[PBE] cesium calcium tribromide [P6_3/mmc]: heat of formation = -2.06 eV per atom
[PBEsol] ordered Ta0.5Nb0.5Ga3 [Cmme], 2 + 2 superlattice (remark: doubtful: it includes the strain energy of another functional's geometry): heat of formation = -0.30 eV per atom